Computed values

r²SCAN predicts that a neutral vacancy on the Mo sublattice (site 1 of 6) in orthorhombic TiNbMo₁₄ (Cmmm, No. 65) (32-atom cell, from the pure elements) has a formation enthalpy of 3.9 eV. r²SCAN+rVV10 predicts that a neutral vacancy on the Si sublattice (site 5 of 5) in rhombohedral Ge₄Si₇C (R3, No. 146) (24-atom cell, from the pure elements) has a formation enthalpy of 1.9 eV. r²SCAN+rVV10 predicts that a neutral Al vacancy (next to 3 Al, 12 Co and 1 Nb) in NbMoCo8Al2 (P3m1) (36-atom cell, from the pure elements) (remark: doubtful: it includes the strain energy of another functional's geometry) has a formation enthalpy of 2.8 eV. N12 gives a neutral Te-on-Zn antisite (site 2 of 2) in orthorhombic ordered Hg₀.₅Zn₀.₅Te (C222, No. 21) (24-atom cell, from the pure elements) (remark: doubtful: it includes the strain energy of another functional's geometry) a formation enthalpy of 2.2 eV. r²SCAN gives the neutral N self-interstitial in monoclinic PbC₂N₂S₂ (C2/c, No. 15) (28-atom cell, from the pure elements) a formation enthalpy of 2.1 eV. BEEF-vdW gives a neutral Pt vacancy (site 1 of 4) in Pt2Cu3 (Pm) (30-atom cell, Cu-rich) (remark: doubtful: it includes the strain energy of another functional's geometry) a formation enthalpy of 0.8 eV. r²SCAN+SOC predicts that the neutral Zn self-interstitial in tetragonal Ca₂Pt₄ZnSn₃ (P4̄m2, No. 115) (30-atom cell, from the pure elements) (remark: doubtful: it includes the strain energy of another functional's geometry) has a formation enthalpy of 1.1 eV. r²SCAN+SOC predicts that a neutral Pt-on-Rh antisite in trigonal Ca₆RhPt (P3̄1c, No. 163) (32-atom cell, from the pure elements) (remark: doubtful: it includes the strain energy of another functional's geometry) has a formation enthalpy of -1.2 eV. r²SCAN gives a neutral C interstitial in tetragonal SrZnBi₂ (I4/mmm, No. 139) (32-atom cell, from the pure elements) a formation enthalpy of 4.4 eV. MS1 gives a neutral vacancy on the P sublattice (site 4 of 5) in orthorhombic In₅GaP₅Sb (Pmm2, No. 25) (24-atom cell, from the pure elements) (remark: doubtful: it includes the strain energy of another functional's geometry) a formation enthalpy of 2.7 eV. DFT-LDA predicts that a neutral vacancy on the Ge sublattice in tetragonal Na₂TiGeO₅ (P4/nmm, No. 129) (36-atom cell, from the pure elements) (remark: doubtful: it includes the strain energy of another functional's geometry) has a formation enthalpy of 12.0 eV. r²SCAN predicts that a neutral Ti vacancy (site 1 of 2) in ZrTi3Pd12 (P4/mmm) (32-atom cell, from the pure elements) has a formation enthalpy of 2.8 eV. r²SCAN predicts that a neutral Zn-on-Al antisite in Y2ZnAl (Amm2) (24-atom cell, from the pure elements) has a formation enthalpy of 0.2 eV. GGA-PBEsol gives the neutral H self-interstitial in cubic Rb₂KCoH₆ (Fm3̄m, No. 225) (40-atom cell, from the pure elements) a formation enthalpy of 1.1 eV. HSE predicts that the neutral Ru self-interstitial in tetragonal Ca₂RuIr₃Si₄ (P4̄m2, No. 115) (40-atom cell, from the pure elements) (remark: doubtful: it includes the strain energy of another functional's geometry) has a formation enthalpy of 2.6 eV. GGA-PBEsol gives the neutral F self-interstitial in PbFCl-type BaFI (24-atom cell, from the pure elements) a formation enthalpy of -1.2 eV.